Calculated properties

amorphous Si3N4 with 4.3 NH2 and 4.3 NH per nm², reaction [C2H3O2]* + Mo(C6H6)2 → [C2H3O2]Mo(C6H6)* + C6H6 at a full inhibitor layer of acetic acid (bound by AcOH + NH2* → C2H3O2* + NH3; 4.3 per nm²), less one molecule per cell,, 1.16 nm² cell / ωB97M-V//r2SCAN+rVV10 (remark: not checked against measurements; from a constrained structure, not a true saddle; its edge-sharing tetrahedra may be unusually reactive; one patch of a glass that a learned potential made; the slab has a lower form; the true top may be higher) / activation energy Ea referenced to the adsorbed state 0.76 eV
clean Si(001)-2x1, reaction AsH2C(CH3)3(g) → AsHC(CH3)3* + H* (dissociative adsorption) at the two atoms of one dimer (bare Si and bare Si), 2.36 nm² surface cell / rev-vdW-DF2//r2SCAN+rVV10 (remark: r2SCAN+rVV10 missed its lab check on barriers) / Ea (relative to the adsorbed state) 0.51 eV / apparent barrier referenced to separated reactants -0.79 eV / ΔE‡_rev 1.59 eV
otherwise bare AlN(11-20), reaction H* + H* → H2(g) (recombinative desorption) at two bonded surface atoms (Al-H and N-H), 1.07 nm² surface cell / HSE06-D3(BJ)//r2SCAN+rVV10 (remark: r2SCAN+rVV10 missed its lab check on barriers) / forward activation energy 1.57 eV / Eb,rev referenced to the adsorbed products 0.85 eV
amorphous SiO2 with 4.1 OH per nm², carrying the product of O-H* + RuCp2 → O-Ru(C5H5)* + CpH, reaction Ru(C5H5)* + H2 → RuH* + CpH, 1.45 nm² supercell / rev-vdW-DF2//r2SCAN+rVV10 (remark: not checked against measurements; a lower path may exist; a structure isn't fully relaxed; one patch of a glass that a learned potential made; the precursor's own reaction is doubtful; the slab has a lower form) / activation energy Ea referenced to the adsorbed state 1.29 eV / transition-state energy referenced to the reactants at infinite separation 0.97 eV
H-covered Ge(001)-2×1, strained by −1.5% in its plane, reaction H* + H* → H2(g) (recombinative desorption) with one atom from each of two neighbouring top atoms that aren't dimerised (GeH-H and GeH-H), 2.48 nm² cell / r2SCAN+rVV10 (remark: this method missed its lab check on barriers; a lower path may exist) / forward activation energy 2.11 eV / barrier for the back reaction out of an intermediate 2.18 eV
TiN(100) (clean surface), reaction BuSH → SH* + C4H9* (BuSH = butanethiol), 1.16 nm² supercell / optB88-vdW//r2SCAN+rVV10 (remark: r2SCAN+rVV10 missed its lab check on barriers) / activation energy Ea referenced to the adsorbed state 0.97 eV / transition-state energy referenced to the reactants at infinite separation -0.10 eV
amorphous HfO2 with 6.7 OH per nm², reaction Ru(chd)(CO)3 → Ru(chd)(CO)2* + CO (Ru(chd)(CO)3 = tricarbonyl(1,3-cyclohexadiene)ruthenium), 1.19 nm² cell / HSE06-D3(BJ)//r2SCAN+rVV10 (remark: r2SCAN+rVV10 missed its lab check on barriers; one patch of a glass that a learned potential made) / activation energy Ea referenced to the adsorbed state 1.64 eV / transition-state energy referenced to the reactants at infinite separation 0.38 eV
bare hexagonal La2O3(0001), reaction MoO2Cl2 → MoO2Cl* + Cl* (dissociative adsorption), 1.20 nm² surface cell / ωB97M-V//r2SCAN+rVV10 (remark: r2SCAN+rVV10 missed its lab check on barriers; a higher saddle may lie on the way; a lower path may exist; the saddle covers only a later part of the step) / Ea (relative to the adsorbed state) 0.55 eV / apparent barrier referenced to separated reactants -1.97 eV / ΔE‡_rev 1.12 eV / overall kinetic barrier (largest cumulative energy climb between any state and a later one) 0.55 eV